NaLiGeO$_{3}$ [No. 5] was studied in r2SCAN, at 0 K, by one route, where its spontaneous polarization P$_{s}$ equals 63.5 μC/cm². AlO(OH) [No. 31] was studied in r2SCAN, at 0 K, by one route, where its spontaneous polarization P$_{s}$ equals 22.9 μC/cm².